DFT results

BaPbTa2Se6 [P4/mmm] by MACE-MPA-0 (machine-learned potential) (remark: without LO-TO splitting) → highest-frequency Γ mode without LO–TO splitting 240 cm-1
YAg$_{2}$Al$_{2}$ [I4/mmm] by PET-MAD-S 1.6 (machine-learned potential) (remark: without LO-TO splitting) → highest-frequency Γ mode without LO–TO splitting 293 cm-1